tetragonal Pt<sub>4</sub>CoY<sub>2</sub>Ge<sub>3</sub> (P-4m2, no. 115)
functional: r2SCAN
nearest neighbours (Pt–Ge): 2.39 Å
nearest neighbours (Co–Pt): 2.50 Å
nearest neighbours (Y–Pt): 3.18 Å